Simulation summary

Ni2Co3Ru5 (Amm2), Amm2 order with 40% unlike pairs; OFR2; spin polarisation near the Fermi level -24.86 %; largest spin moment on one atom 1.376 μB
tetragonal FeMnNbSc (P4<sub>2</sub>/mmc, no. 131); DFT-PBEsol; density of states within about 0.2 eV of the Fermi level 0.948 states/eV per atom; spin polarisation near the Fermi level -39.38 %; largest spin moment on one atom 0.394 μB
CoNiAlSi2 (Pm); DFT-PBEsol; formation energy -0.6 eV/atom
rhombohedral zinc aluminum selenide (R-3m, no. 166); r²SCAN-L (remark: doubtful); mean electron effective mass 0.19 m_e
monoclinic AlNi<sub>3</sub>Pd<sub>2</sub> (C2/m, no. 12); DFT-r2SCAN; mean distance from the Pd site to its 14 nearest neighbours 2.700 Å
tetragonal KN<sub>6</sub>Rb (I422, no. 97); DFT-PBEsol; lowest optical phonon at the zone centre (negative if imaginary) 80.00 cm⁻¹; mean electronic relative permittivity 2.602; long-wavelength refractive index (mean over directions) 1.613; birefringence (extraordinary less ordinary index) -0.226
μ-phase Ni<sub>6</sub>Ta<sub>7</sub>; DFT-PBEsol; bulk modulus 235 GPa
tetragonal AlMo<sub>4</sub>Ru<sub>5</sub> (P4/mmm, no. 123); PET-OMat-S (machine-learned potential); volume 15 Å³/atom